Calculated properties

Crystal, Symmetry, System, Theory, "Adsorption energy of whole CH4 by a learned potential, which relaxed the structures [eV]"
YIrGe2, Immm, (001) surface plane, PET-MAD, -0.42